DFT results

cubic Cs2LiCrC6N6 [Fm-3m, No. 225]
functional: r2SCAN
E_f: -0.25 eV/atom

CoRh2Ga3 [P4/mmm]
functional: r2SCAN
E_f: -0.55 eV/atom

tetragonal AgY2Si2 [P4/mbm, No. 127]
functional: r2SCAN
E_f: -0.71 eV/atom

tetragonal PtNaPS4 [I4/mcm, No. 140]
functional: r2SCAN
E_f: -0.67 eV/atom

cubic Au3Cu4SrO12 [Im-3, No. 204]
functional: r2SCAN
E_f: -0.71 eV/atom

orthorhombic Al2CoSc [Cmcm, No. 63]
functional: r2SCAN
E_f: -0.51 eV/atom

monoclinic RuNiNaF6 [C2/m, No. 12]
functional: r2SCAN+U
E_f: -2.21 eV/atom

orthorhombic ZrYbRbF7 [Cmcm, No. 63]
functional: r2SCAN
E_f: -3.90 eV/atom